Computed values

Formula	Space group	Functional	Atomic volume [Å³ per atom]
lead zinc tin sulfide Pb₃ZnSnS₅	R3m, no. 160	PBEsol	23.1